Formula, Space group, Method, Result
CaZn2Al2, "I4/mmm, No. 139", r2SCAN meta-GGA, Ca 3d projected DOS at the Fermi level (states/eV per Ca atom) 0.37; Zn 3d projected DOS at the Fermi level (states/eV per Zn atom) 0.010; Al 3p projected DOS at the Fermi level (states/eV per Al atom) 0.38
CaNb2Al4, "I4/mmm, No. 139", r2SCAN meta-GGA, Ca 3d projected DOS at the Fermi level (states/eV per Ca atom) 0.61; Nb 4d projected DOS at the Fermi level (states/eV per Nb atom) 1.34; Al 3p projected DOS at the Fermi level (states/eV per Al atom) 0.37
CrAsTe4, "P2/m, No. 10", r²SCAN+rVV10, Cr 3d projected DOS at the Fermi level (states/eV per Cr atom) 0.20; As 4s projected DOS at the Fermi level (states/eV per As atom) 0.060; As 4p projected DOS at the Fermi level (states/eV per As atom) 0.092; Te 5s projected DOS at the Fermi level (states/eV per Te atom) 0.009; Te 5p projected DOS at the Fermi level (states/eV per Te atom) 0.42
SrSbAs, Cm, r²SCAN+rVV10, Sr 4d projected DOS at the Fermi level (states/eV per Sr atom) 0.12; Sb 5s projected DOS at the Fermi level (states/eV per Sb atom) 0.006; Sb 5p projected DOS at the Fermi level (states/eV per Sb atom) 0.16; As 4s projected DOS at the Fermi level (states/eV per As atom) 0.008; As 4p projected DOS at the Fermi level (states/eV per As atom) 0.16
Sr2CaRh, Cmcm, r²SCAN+rVV10, Sr 4d projected DOS at the Fermi level (states/eV per Sr atom) 0.59; Ca 3d projected DOS at the Fermi level (states/eV per Ca atom) 0.35; Rh 4d projected DOS at the Fermi level (states/eV per Rh atom) 0.28
Ag2Sn2Te3, "P21/c, No. 14", r²SCAN+rVV10, Ag 4d projected DOS at the Fermi level (states/eV per Ag atom) 0.007; Sn 5s projected DOS at the Fermi level (states/eV per Sn atom) 0.013; Sn 5p projected DOS at the Fermi level (states/eV per Sn atom) 0.068; Te 5s projected DOS at the Fermi level (states/eV per Te atom) 0.009; Te 5p projected DOS at the Fermi level (states/eV per Te atom) 0.034
La4SnGeO, "Cmcm, No. 63", r2SCAN meta-GGA, La 5d projected DOS at the Fermi level (states/eV per La atom) 0.98; La 4f projected DOS at the Fermi level (states/eV per La atom) 0.10; Sn 5s projected DOS at the Fermi level (states/eV per Sn atom) 0.008; Sn 5p projected DOS at the Fermi level (states/eV per Sn atom) 0.20; Ge 4s projected DOS at the Fermi level (states/eV per Ge atom) 0.012; Ge 4p projected DOS at the Fermi level (states/eV per Ge atom) 0.26
beta-Sb2Te3, C2/m, r²SCAN+rVV10, Sb 5s projected DOS at the Fermi level (states/eV per Sb atom) 0.028; Sb 5p projected DOS at the Fermi level (states/eV per Sb atom) 0.29; Te 5s projected DOS at the Fermi level (states/eV per Te atom) 0.022; Te 5p projected DOS at the Fermi level (states/eV per Te atom) 0.21
La2AuP2O, C2/m, r2SCAN meta-GGA, La 5d projected DOS at the Fermi level (states/eV per La atom) 0.042; La 4f projected DOS at the Fermi level (states/eV per La atom) 0.008; Au 5d projected DOS at the Fermi level (states/eV per Au atom) 0.012; P 3p projected DOS at the Fermi level (states/eV per P atom) 0.022; O 2p projected DOS at the Fermi level (states/eV per O atom) 0.002
Mg2RhAg, Fm-3m, r2SCAN meta-GGA, Rh 4d projected DOS at the Fermi level (states/eV per Rh atom) 0.50; Ag 4d projected DOS at the Fermi level (states/eV per Ag atom) 0.057
CaAgSb, "P-62m, No. 189", r2SCAN meta-GGA, Ca 3d projected DOS at the Fermi level (states/eV per Ca atom) 0.002; Ag 4d projected DOS at the Fermi level (states/eV per Ag atom) 0.001; Sb 5s projected DOS at the Fermi level (states/eV per Sb atom) 0.00; Sb 5p projected DOS at the Fermi level (states/eV per Sb atom) 0.005
TaO2, "Pbca, No. 61", r2SCAN meta-GGA, Ta 5d projected DOS at the Fermi level (states/eV per Ta atom) 0.11; O 2p projected DOS at the Fermi level (states/eV per O atom) 0.015
V2Ni3B2, "Cmmm, No. 65", r2SCAN meta-GGA, V 3d projected DOS at the Fermi level (states/eV per V atom) 1.19; Ni 3d projected DOS at the Fermi level (states/eV per Ni atom) 0.84; B 2p projected DOS at the Fermi level (states/eV per B atom) 0.084
Ca8PtAg2, "C2/m, No. 12", r2SCAN meta-GGA, Ca 3d projected DOS at the Fermi level (states/eV per Ca atom) 0.71; Pt 5d projected DOS at the Fermi level (states/eV per Pt atom) 0.10; Ag 4d projected DOS at the Fermi level (states/eV per Ag atom) 0.035
NbIrGa, "P-6m2, No. 187", r2SCAN meta-GGA, Nb 4d projected DOS at the Fermi level (states/eV per Nb atom) 0.61; Ir 5d projected DOS at the Fermi level (states/eV per Ir atom) 0.27; Ga 4s projected DOS at the Fermi level (states/eV per Ga atom) 0.016; Ga 4p projected DOS at the Fermi level (states/eV per Ga atom) 0.16
RaCeMn2O5, "P4/mmm, No. 123", r²SCAN+U, Ra 6d projected DOS at the Fermi level (states/eV per Ra atom) 0.005; Ce 5d projected DOS at the Fermi level (states/eV per Ce atom) 0.018; Ce 4f projected DOS at the Fermi level (states/eV per Ce atom) 2.35; Mn 3d projected DOS at the Fermi level (states/eV per Mn atom) 0.17; O 2p projected DOS at the Fermi level (states/eV per O atom) 0.091
Tm4Ni2InGe4, "C2/m, No. 12", r2SCAN meta-GGA, Tm 5d projected DOS at the Fermi level (states/eV per Tm atom) 0.32; Ni 3d projected DOS at the Fermi level (states/eV per Ni atom) 0.39; In 5s projected DOS at the Fermi level (states/eV per In atom) 0.013; In 5p projected DOS at the Fermi level (states/eV per In atom) 0.14; Ge 4s projected DOS at the Fermi level (states/eV per Ge atom) 0.012; Ge 4p projected DOS at the Fermi level (states/eV per Ge atom) 0.16
Ag3SeS, "P-1, No. 2", r2SCAN meta-GGA, Ag 4d projected DOS at the Fermi level (states/eV per Ag atom) 0.093; Se 4p projected DOS at the Fermi level (states/eV per Se atom) 0.35; S 3p projected DOS at the Fermi level (states/eV per S atom) 0.34
YbRh6P4, "P-6, No. 174", r2SCAN meta-GGA, Yb 5d projected DOS at the Fermi level (states/eV per Yb atom) 0.22; Yb 4f projected DOS at the Fermi level (states/eV per Yb atom) 3.91; Rh 4d projected DOS at the Fermi level (states/eV per Rh atom) 0.56; P 3p projected DOS at the Fermi level (states/eV per P atom) 0.23
Y2Pd2Pt4Si, "I4/mmm, No. 139", r2SCAN meta-GGA, Y 4d projected DOS at the Fermi level (states/eV per Y atom) 0.31; Pd 4d projected DOS at the Fermi level (states/eV per Pd atom) 0.20; Pt 5d projected DOS at the Fermi level (states/eV per Pt atom) 0.29; Si 3p projected DOS at the Fermi level (states/eV per Si atom) 0.36
Sc4Ga2S, "C2/m, No. 12", r2SCAN meta-GGA, Sc 3d projected DOS at the Fermi level (states/eV per Sc atom) 1.04; Ga 4s projected DOS at the Fermi level (states/eV per Ga atom) 0.012; Ga 4p projected DOS at the Fermi level (states/eV per Ga atom) 0.27; S 3p projected DOS at the Fermi level (states/eV per S atom) 0.036
MnRuBe4, "F-43m, No. 216", r2SCAN meta-GGA, Mn 3d projected DOS at the Fermi level (states/eV per Mn atom) 0.34; Ru 4d projected DOS at the Fermi level (states/eV per Ru atom) 0.61
NbCuP2, "Pnma, No. 62", r2SCAN meta-GGA, Nb 4d projected DOS at the Fermi level (states/eV per Nb atom) 0.60; Cu 3d projected DOS at the Fermi level (states/eV per Cu atom) 0.16; P 3p projected DOS at the Fermi level (states/eV per P atom) 0.25
V2Ga, "Cmcm, No. 63", r2SCAN meta-GGA, V 3d projected DOS at the Fermi level (states/eV per V atom) 0.86; Ga 4s projected DOS at the Fermi level (states/eV per Ga atom) 0.010; Ga 4p projected DOS at the Fermi level (states/eV per Ga atom) 0.14